| formula | space group | theory | result |
|---|---|---|---|
| orthorhombic sodium thioarsenate | Cmc2_1 | r2SCAN | maximum longitudinal piezoelectric constant e_33 0.34 C m⁻²; highest e31,f of a substrate-clamped film 0.45 C m⁻² |
| monoclinic KSbP2Se6 | P2_1 | r²SCAN+rVV10 | maximum longitudinal piezoelectric constant e_33 0.38 C m⁻²; maximum longitudinal piezoelectric coefficient d_33 19.7 pC/N; maximum longitudinal piezoelectric voltage coefficient 196.5 mV m/N; largest shear piezoelectric strain constant 20.2 pC/N; hydrostatic piezoelectric coefficient d_h 16.5 pC/N; max. k_t² 6.6 % |
| trigonal RbBe2F5 (rubidium beryllium fluoride) | P31m | PBEsol | maximum longitudinal piezoelectric constant e_33 0.06 C m⁻²; hydrostatic piezoelectric coefficient d_h 3.5 pC/N; max. k_t² 0.4 %; algebraically smallest principal piezoelectric strain constant under a polar-axis field 0.6 pC/N; maximum thickness-shear mode (TSM) coupling k² 0.3 %; highest e31,f of a substrate-clamped film 0.08 C m⁻² |
| low-cristobalite gallium phosphate | - | r2SCAN | maximum longitudinal piezoelectric constant e_33 0.27 C m⁻²; maximum longitudinal piezoelectric coefficient d_33 3.4 pC/N; maximum longitudinal piezoelectric voltage coefficient 78.2 mV m/N; largest shear piezoelectric strain constant 7.3 pC/N; hydrostatic piezoelectric coefficient d_h 0.0 pC/N; max. k_t² 2.8 % |
| wurtzite magnesium sulfide | - | PBEsol | maximum longitudinal piezoelectric constant e_33 0.68 C m⁻²; maximum longitudinal piezoelectric coefficient d_33 17.6 pC/N; maximum longitudinal piezoelectric voltage coefficient 219.6 mV m/N; largest shear piezoelectric strain constant 22.0 pC/N; hydrostatic piezoelectric coefficient d_h 2.1 pC/N; max. k_t² 8.6 % |
| rhombohedral Li5Ta5W3O24 (lithium tantalum tungsten oxide) | R3 | r2SCAN | maximum longitudinal piezoelectric constant e_33 4.81 C m⁻²; maximum longitudinal piezoelectric coefficient d_33 29.2 pC/N; maximum longitudinal piezoelectric voltage coefficient 58.9 mV m/N; largest shear piezoelectric strain constant 57.9 pC/N; hydrostatic piezoelectric coefficient d_h 7.4 pC/N; max. k_t² 26.2 % |
| monoclinic K2MgCl4 (potassium magnesium chloride) | P2_1 | r2SCAN | maximum longitudinal piezoelectric constant e_33 0.28 C m⁻²; highest e31,f of a substrate-clamped film 0.27 C m⁻²; (e31,f²/ε)_max 0.9 GPa |
| triclinic Mg5ScAl7Si5N18 | P1 | r2SCAN | maximum longitudinal piezoelectric constant e_33 1.98 C m⁻²; maximum longitudinal piezoelectric coefficient d_33 8.8 pC/N; maximum longitudinal piezoelectric voltage coefficient 72.9 mV m/N; hydrostatic piezoelectric coefficient d_h 2.1 pC/N; max. k_t² 11.5 %; maximum thickness-shear mode (TSM) coupling k² 11.4 % |